DFT results

AlZnRh2 in P4/mmm by BEEF-vdW -> lowest zone-centre optic mode frequency (negative when imaginary) 129.3 cm⁻¹